Calculated properties

At the PBEsol at r2SCAN's lattice level, a carbon-for-silicon substitution next to a fluorine-for-oxygen substitution in alpha-quartz SiO2 [P3221, trigonal] (charge -1, C1 symmetry, local vibrational mode: the highest of 3, in a phonon gap) (remark: its lab check passed, but had no case like this) shows a ν_harm of 993 cm⁻¹. According to r²SCAN, O interstitial in 3:1:2 (In:Ga:Zn) amorphous In-Ga-Zn oxide (site that forms a peroxide in charge state 0, with one O bonded to Ga at 1.92 Å and Zn at 1.98 Å and the other to Ga at 2.02 and 2.09 Å) (remark: a learned potential made the glass; not checked against measurements, and a related check on crystals missed; a single hole may be bound too weakly; one site in one model) has an effective correlation energy U of -0.68 eV. According to r²SCAN, polar orthorhombic ZrO2 (space group 29) with a cation-site Ce fraction of 18.8% (stress-free, single Zr26Ce6O64 special quasirandom structure, collective polarization reversal through the nonpolar tetragonal intermediate) (remark: not checked against measurements) has a ΔEsw (switching barrier) of 10.4 meV per formula unit, a ΔE(reversed − initial), same dopant site occupancy of 1.1 meV per formula unit and a spontaneous polarization Ps (half the switched charge along c) of 40.7 μC/cm2. At the transition-state theory on rev-vdW-DF2//r2SCAN+rVV10 level, the reaction GeH3CH3(g) → GeH2CH3* + H* (dissociative adsorption) at the two atoms of one dimer (bare Si and bare Si) on bare silicon (001) wafer surface, 2×1 reconstructed (2.36 nm² surface cell) (remark: r2SCAN+rVV10 missed its lab check on barriers) shows a common logarithm of the barrier-crossing frequency per free site, in s⁻¹, from the gas at 1 Torr and 400 °C of 3.1, a common logarithm of the barrier-crossing frequency per free site, in s⁻¹, from the gas at 1 Torr and 600 °C of 2.8, a common logarithm of the barrier-crossing frequency per free site, in s⁻¹, from the gas at 1 Torr and 800 °C of 2.7, a common logarithm of the barrier-crossing frequency per free site, in s⁻¹, from the gas at 1 Torr and 1000 °C of 2.7, a log k (base 10, s⁻¹) referenced to the adsorbed state, T = 400 °C of 9.8 and a log k (base 10, s⁻¹) referenced to the adsorbed state, T = 600 °C of 10.4.